a-SiO2 with an OH site density of 4.1 sites/nm², H2 adsorbed on a full inhibitor layer of benzotriazole (bound by benzotriazole + OH* → C6H4N3* + H2O; 2.1 per nm²), 1.45 nm² cell, gas at 10 Pa by transition-state theory on r2SCAN+rVV10 (remark: this method missed its lab check on layers' densities and losses; one patch of a glass that a learned potential made; the slab has a lower form) → log10(equilibrium coverage) of the molecularly adsorbed species at 250 °C, as a fraction of sites and with reactions neglected -7.1